Calculated properties

1. LaZnGe (P63/mmc): HSE ΔHf -0.79 eV/atom